Compound; Space group; Method; Formation energy [eV atom⁻¹]
Ni4PdPt3; P4mm; r2SCAN meta-GGA; -0.08
C1b AuMnSn; -; r2SCAN meta-GGA; -0.26
InTaSe2; P-6m2; r2SCAN+rVV10; -0.75
In2MoO6; P42/mnm; r2SCANh; -1.88